Computed values

Compound  Symmetry  Functional  Reflectance at 450 nm [%]  Reflectance at 550 nm [%]  Reflectance at 633 nm [%]  Reflectance at 650 nm [%]
monoclinic LaNiCu  C2/m  DFT-r2SCAN  52  55  56  57
orthorhombic Mg2Rh3Zn  Cmmm  DFT-r2SCAN  50  50  53  55
cubic Sc2RhAg  Fm-3m  DFT-r2SCAN  34  41  47  48
tetragonal BaPd2AuP  P4/nmm  DFT-r2SCAN  40  48  49  48
rhombohedral Sc2Zn16Ge  R3m  DFT-r2SCAN  66  59  60  60
ThMgHg  P-62m  DFT-r2SCAN  60  65  70  70
trigonal TaCr3Ga2C2  P3m1  DFT-r2SCAN  48  53  51  49
rhombohedral Zr6SnN  R-3  DFT-r2SCAN  50  52  54  54